First-principles data

Q: What does r2SCAN give for an In atom (bonded to 6 O at 2.10 to 2.30 Å) in InGaZnO4 in a low-density amorphous state at 5.53 g/cm³ (quenched sample no. 4, free of defects) (remark: such values missed their lab check, which had only other elements; a learned potential made the glass)?
A: The C_Q(¹¹⁵In) is 204 MHz and the electric-field-gradient (EFG) asymmetry η is 0.40.